Relaxed structures from a DFT study of Ga on Hf's site next to Ti on Hf's site in HfZrO4 (Pc); polar orthorhombic phase, Hf and Zr in alternate (001) planes

They can include metastable forms, forms that only their symmetry keeps from distorting, and reference structures, such as a clean host or a free molecule. Many lattices were held, and may come from another functional. Learned potentials proposed many of the starting structures, and made any amorphous part.

A supercell with the defect (1 Ga, 22 Hf, 96 O, 1 Ti and 24 Zr atoms, net moment 1 μB), relaxed in HSE06:
144
Lattice="-5.2731 -10.1022 5.0861 -5.25 5.0511 -10.1482 5.2808 -5.0511 -10.1641" pbc="T T T"
Zr -0.115 -1.165 -17.798
O -1.391 0.183 -16.52
O -1.437 -4.902 -16.427
O -0.706 -2.199 -15.969
Hf 0.205 -3.848 -15.228
Hf -2.428 -1.165 -15.239
Ti -2.367 -6.072 -15.099
O -3.721 -5.226 -14.011
O -1.151 -4.86 -13.958
O -3.807 -0.172 -13.96
O -1.176 0.185 -13.98
O -4.519 -7.937 -13.511
O -1.92 -7.177 -13.477
O -4.536 -2.878 -13.428
O 0.713 -2.85 -13.444
O -1.914 -2.169 -13.441
Zr -2.779 -8.903 -12.705
Zr -5.376 -6.289 -12.677
Zr -0.141 -6.248 -12.681
Zr 2.487 -3.871 -12.686
Zr -2.761 -3.841 -12.675
Zr -0.139 -1.169 -12.69
Zr -2.794 1.207 -12.69
O 3.7 -5.013 -11.51
O -4.04 -10.271 -11.381
O -1.412 -9.931 -11.402
O -4.053 -5.211 -11.43
O 1.151 -5.217 -11.401
O -1.432 -4.874 -11.404
O -4.035 -0.148 -11.401
O -1.417 0.2 -11.411
O -3.381 -7.865 -10.938
O -5.984 -7.257 -10.88
O -0.742 -7.276 -10.903
O 1.923 -2.857 -10.876
O -3.357 -2.835 -10.881
O -5.975 -2.196 -10.896
O -0.725 -2.199 -10.9
O -3.391 2.298 -10.927
Hf -2.452 -6.23 -10.151
Hf 2.79 -6.239 -10.152
Hf -2.439 -1.169 -10.151
Hf -2.437 -11.277 -10.131
Hf -5.072 -8.926 -10.142
Hf 0.184 -8.938 -10.148
Hf -5.087 -3.87 -10.148
Hf 0.17 -3.866 -10.148
Hf -5.081 1.191 -10.136
O 4.099 -4.853 -8.973
O -3.806 -10.269 -8.873
O -1.171 -9.934 -8.868
O -3.821 -5.216 -8.895
O 1.441 -5.22 -8.885
O -6.451 -4.871 -8.867
O -1.189 -4.876 -8.885
O -3.816 -0.179 -8.884
O -6.448 0.196 -8.858
O -1.172 0.164 -8.89
O -1.904 -12.296 -8.35
O -4.535 -7.913 -8.36
O 0.725 -7.9 -8.381
O -7.168 -7.239 -8.356
O -1.919 -7.246 -8.371
O 0.718 -2.856 -8.364
O -7.133 -2.2 -8.411
O -1.916 -2.19 -8.368
O 3.351 -7.215 -8.344
O -4.553 -2.854 -8.346
O -4.543 2.172 -8.346
Zr -0.127 -11.316 -7.574
Zr -2.766 -8.93 -7.586
Zr 2.471 -8.913 -7.59
Zr -5.418 -6.256 -7.596
Zr -0.15 -6.234 -7.611
Zr -2.787 -3.858 -7.609
Zr 2.479 -3.871 -7.62
Zr -8.018 -3.847 -7.61
Zr -5.424 -1.168 -7.624
Zr -0.145 -1.187 -7.606
Zr -2.781 1.181 -7.597
O 1.184 -10.223 -6.351
O -4.057 -10.281 -6.322
O -1.425 -9.983 -6.308
O -4.046 -5.238 -6.331
O 1.211 -5.22 -6.331
O -6.7 -4.879 -6.312
O -1.426 -4.875 -6.328
O -4.076 -0.179 -6.325
O -1.418 0.172 -6.331
O -9.422 -4.912 -6.21
O -8.17 -2.527 -5.877
O -0.642 -12.404 -5.79
O -3.353 -7.905 -5.802
O 1.903 -7.875 -5.808
O -0.734 -7.278 -5.833
O -5.987 -7.247 -5.786
O -3.411 -2.829 -5.804
O 1.907 -2.848 -5.807
O -6.031 -2.208 -5.761
O -0.746 -2.219 -5.83
O -3.344 2.2 -5.798
Hf -5.079 -8.921 -5.062
Hf 0.186 -8.926 -5.074
Hf -2.44 -6.239 -5.071
Hf 0.178 -3.857 -5.054
Hf -2.441 -1.18 -5.052
Hf -2.42 -11.326 -5.044
Hf -7.736 -6.2 -5.018
Hf -5.068 -3.928 -5.043
Ga 0.068 -13.943 -4.936
O -3.79 -10.285 -3.803
O -1.132 -9.965 -3.794
O -3.822 -5.233 -3.812
O -6.453 -4.871 -3.784
O -1.187 -4.893 -3.808
O -3.815 -0.178 -3.803
O -1.166 0.177 -3.818
O -9.049 -5.298 -3.709
O -1.916 -12.293 -3.252
O -4.546 -7.926 -3.266
O -7.17 -7.262 -3.282
O -1.908 -7.256 -3.294
O -4.56 -2.873 -3.286
O 0.697 -2.843 -3.277
O -1.905 -2.197 -3.296
Zr -2.768 -8.927 -2.522
Zr -5.42 -6.256 -2.507
Zr -0.143 -6.241 -2.529
Zr -2.778 -3.856 -2.53
Zr -0.156 -1.123 -2.451
O -4.055 -5.236 -1.254
O -4.056 -10.287 -1.225
O -1.423 -9.928 -1.24
O -1.419 -4.868 -1.248
O -3.381 -2.851 -0.751
O -3.354 -7.902 -0.733
O -5.991 -7.264 -0.717
O -0.735 -2.206 -0.703
Hf -2.462 -11.282 0.015
Hf -5.082 -8.923 0.026
Hf -2.462 -6.227 0.003
O -3.818 -10.293 1.332
O -3.818 -5.22 1.269
O -4.512 -7.892 1.789
